Simulation summary

- HgZnGa3As3Se2 in P1: DD-r²SCANH with spin-orbit coupling calculated electronic band gap 1.26 eV
- Sr5N3 in C2/m, (100) surface: the study of adsorption in HSE06+D4 (starting from r²SCAN+rVV10's structures) E_ads(H) from HSE06+D4 -1.54 eV
- ZnAl2SnAs4 in I-4, interstitial H: r²SCAN+rVV10 (remark: may include the filling of a band) H–host binding energy for a single guest atom -1.63 eV
- Sr2Ni2GeP in P21, (101) surface, no spin: DFT-r2SCAN work function Φ 2.33 eV